Calculated properties

r²SCAN predicts that a GaSc(110) slab (space group Pm$\bar{3}$m, cubic) (14.2 Å thick) has a N(E) within ~0.2 eV of E$_{F}$ of 0.602 states/eV per atom.
LDA predicts that the (11-20) surface of InGaAlSb3 (space group P3m1) (8.9 Å film) has an ionization potential (IP) of 4.75 eV.
HSE06@PBE predicts that SnHfGeSiO8 (space group Imm2) has a calculated band gap of 3.81 eV.
vdW-DF predicts that Ta substituting for Mo in Mo3CP2 (space group R32) (16.7% Ta) has a N(E) within ~0.4 eV of E$_{F}$ of 0.384 states/eV per atom.
BLYP predicts that a 2H-aluminum monophosphide(10$\bar{1}$0) slab (10.0 Å thick) has a conduction band minimum below the vacuum level of 3.51 eV.
GGA-PBE gives a slab model of the (001) surface of NbC (columbium carbide) (thickness of about 9 Å, with substitution of the outermost Nb by Hf) an E$_{vac}$ − E$_{F}$ of 3.50 eV.
GGA-PBEsol gives GaInScN$_{3}$ (space group Cm, monoclinic) an E$_{form}$ of -0.77 eV atom⁻¹.
PBE+D3(BJ) predicts that CdZnCl4 (space group C2/m) (remark: without LO-TO splitting) has a maximum zone-center phonon frequency (no LO-TO splitting) of 240 1/cm.
r²SCAN predicts that an isolated sheet of GeSi$_{3}$H has a conduction band minimum below the vacuum level of 3.78 eV.
r²SCAN predicts that pyrite-type silicon diphosphide (space group Pa$\bar{3}$, cubic) has a N(E) within ~0.4 eV of E$_{F}$ of 0.099 states/eV per atom.
HSEsol gives a Zn$_{2}$MgO$_{3}$(11$\bar{2}$0) slab (space group P3m1, trigonal) (4.9 Å thick) a conduction band minimum below the vacuum level of 3.28 eV.
PBEsol+D3(BJ) predicts that ordered Cs$_{0.25}$K$_{0.5}$Rb$_{0.25}$I$_{0.5}$Br$_{0.5}$ (space group I$\bar{4}$m2, tetragonal) (remark: doubtful) has a harmonic average of the effective mass of holes over crystal directions of 0.856 m_e.